When an O atom (bonded to C; one of 5 alike) of intact adsorbed W(CO)6 on a-Al2O3 with F coverage of 7.2 nm⁻² (areal coverage of 0.90 per square nanometer) is calculated with r²SCAN+rVV10 (remark: one small patch, and a learned potential made the glass; the surface is metastable, as it has a lower form), the bond length O-C is 1.14 Å and the height above the adsorbate-free surface's top heavy atom is 4.1 Å.
When the band of the bend of OH bonded to two Hf (the lower in wavenumber of 2 such; one mode per cell) at the reacting site before the step O-H* + Ru(EtCp)(dmpd) → O-Ru(EtCp)* + Hdmpd (dmpd = 2,4-dimethylpentadienyl) on hydroxylated (-111) surface of monoclinic HfO2 with 2.3 terminal OH/nm² and 2.3 bridging OH/nm² (cell area 1.3 nm²) is calculated with GGA-PBEsol (remark: not checked against measurements), the infrared intensity (per cell, field normal to the surface) is 25 km/mol.
We ran PBE0-D3(BJ)//ωB97X-D3(BJ) on an intermediate in the gas-phase exchange of ligands between MoO2Cl2 and BBr3 to give MoO2BrCl and BBr2Cl (singlet, with both the reactant and the product bonds) (remark: not checked against measurements) and found that its enthalpy at 298 K relative to the separated reactants is 18.3 kJ/mol.
When an ordered monolayer of the phosphonic acid C7H9O3P (R-PO(OH)2 → RPO3H* + H*, R = benzyl, H* on a surface anion) on (-111) face of bare monoclinic ZrO2 (Γ = 4.51 molecules nm⁻², 2/cell) is calculated with rev-vdW-DF2 (remark: this kind of calculation missed its lab check; such tilts were far too large; a proton has passed between the heads, so the equation gives their average form), the mean tilt of the tails from the surface normal is 22 degrees.
When an O vacancy holding one H in amorphous In-Si-Zn oxide (In:Si:Zn = 3:1:2) (mean over sites, Fermi level at the conduction band minimum, against ½O2 and ½H2) is calculated with HISS (remark: a learned potential made the glass; not checked against measurements; some of its traps are shallow in r2SCAN, and may ionise in a larger cell; at some sites another trap is over 1 eV lower), the formation energy (charge -1) is 4.18 eV.
We ran ωB97M-V/SMD//B3LYP-D4 on acid hydrolysis of the Si–O bond in the SiO2 cluster model Si(OH)F2-OSiH3 by aqueous H3O⁺ (2 additional explicit H₂O, etchant at 1 mol L⁻¹, associative reaction path) (remark: this method missed its lab check; probably too high, as the hydronium must stay beside the bond) and found that its gas-phase electronic part of the Gibbs energy barrier at 25 °C is 33.2 kJ/mol, its continuum solvation part of the Gibbs energy barrier at 25 °C is -16.4 kJ/mol, its zero-point part of the Gibbs energy barrier at 25 °C is 4.4 kJ/mol, its thermal enthalpy part of the Gibbs energy barrier at 25 °C is -4.7 kJ/mol and its entropic (-TΔS) part of the Gibbs energy barrier at 25 °C is 60.1 kJ/mol.
We ran TASK on r²SCAN+rVV10 geometries on F-doped 2H-MoSe2 (P63/mmc) with 2.08% of Se sites substituted (6.7×10²⁰ cm⁻³) (3D bulk layered phase, charge-neutral ordered dopants, undoped r2SCAN+rVV10 cell, dopant site with only a mirror plane (m), no spin-orbit) (remark: not checked against measurements; another form is close in energy, and other methods may prefer it) and found that its calculated mean energy of the majority-spin impurity band in the gap (above the valence band edge) is 0.39 eV, its calculated bottom of the majority-spin impurity band in the gap (above the valence band edge) is 0.36 eV, its calculated top of the majority-spin impurity band in the gap (above the valence band edge) is 0.41 eV, its filling of the majority-spin impurity band in the gap is 100 %, its share on F of the majority-spin impurity band in the gap is 5 % and its share on F's neighbors of the majority-spin impurity band in the gap is 63 %.
We ran HSE on an Ag_Ge center in Ge (energetically preferred configuration in each charge state) (remark: the spin is unsure) and found that its isotropic principal value of the elastic dipole (positive if it expands the crystal) (charge 0) is 3.0 eV.
When an O atom (bonded to 2 In and 1 Ga; 3.46 Å from the defect) at an O vacancy holding one H (charge -1; as H on metal; the missing O was bonded to 1 In and 2 Ga; nearest metals In at 1.5 Å, Ga at 2.1 Å, Ga at 2.1 Å, In at 3.2 Å and Ga at 3.4 Å) in amorphous In-Ga-O with In:Ga = 2:1 is calculated with r²SCAN (remark: such values missed their lab check; a learned potential made the glass; the structure isn't a minimum in HSE06; it may ionize in a larger cell; metals trap two of the electrons, and in HSE06 such forms are almost never as stable as charge +1), the quadrupole coupling C_Q of ¹⁷O is 4.57 MHz and the field-gradient asymmetry η is 0.10.
We ran RPBE on the v_S–N_S pair in tungstenite (WS2) (space group No. 194) (2H polytype, at the measured lattice, charge -1, C1 symmetry, local vibrational mode: the 3rd highest of 4) and found that its harmonic wavenumber is 533 cm-1.
When an Al_Si center in orthorhombic RhSi (space group No. 62) is calculated with r²SCAN (remark: not checked against measurements), the solution energy (against bulk Al and bulk Si) is 0.16 eV.
We ran GGA-PBEsol on the S adatom on the (0001) surface of hexagonal Ru (space group No. 194) (close-packed A step (square-faceted riser), non-reconstructed (01-19) vicinal with terraces of mean width 10.5 Å bounded alternately by A and B steps, S midway between steps at an fcc hollow site with 3 terrace Ru neighbors, line density 1 S per 8.1 Å of step) (remark: not checked against measurements) and found that its energy relative to its best terrace site is 0.13 eV.
We ran LAK on r²SCAN geometries on an In atom (neighbours O at 2.13, 2.14, 2.14, 2.17 and 2.21 Å; nearest metal In at 3.00 Å; 2.62 Å from the defect) at an O vacancy holding one H (charge 0; as H on metal; the missing O was bonded to 3 In; nearest metals Ga at 2.0 Å, In at 2.3 Å, In at 2.3 Å, In at 2.6 Å and In at 3.7 Å) in amorphous In-Ga-Zn oxide (In:Ga:Zn = 4:1:1) (remark: a learned potential made the glass; the structure isn't a minimum in HSE06; it may ionize in a larger cell; this form is never the stable one in HSE06) and found that its net s spin on the atom (in its PAW sphere) is 0.002 electrons, its net p spin on the atom (in its PAW sphere) is 0.004 electrons and its net d spin on the atom (in its PAW sphere) is 0.003 electrons.
We ran r²SCAN+rVV10 on Ta(NtBu)(NEt2)3 adsorbed on bare Pt(111) (coverage 0.60 per nm², intact) and found that its shortest bond from adsorbate Ta to surface Pt is 2.77 Å, its shortest bond from adsorbate N to surface Pt is 2.10 Å, its largest change in Ta-N bond length on adsorption is 0.353 Å, its largest change in C-N bond length on adsorption is 0.028 Å and its largest change in C-H bond length on adsorption is 0.015 Å.
We ran HISS on N on O's site in amorphous In-Zn oxide (In:Zn = 1:1) (mean over sites) (remark: a learned potential made the glass; not checked against measurements, and a related check on crystals missed; the sites that gave a value needn't be typical) and found that its reaction energy of filling the O vacancy (negative if favourable) (from ½N2, charge 0 when empty and -1 when filled, Fermi level at the conduction band minimum) is 0.42 eV.
We ran r²SCAN+rVV10 on rev-vdW-DF2 geometries on an ordered monolayer of the carboxylic acid C5H10O2 (R-COOH → RCOO* + ½ H2, R = butyl) on bare Nb(110) (4.34 molecules per nm², 1 per cell) (remark: this kind of calculation missed its lab check; such changes were mostly too negative; a carboxylate has bent over, and binds through its carbon too) and found that its change in work function on coating is -1.36 eV.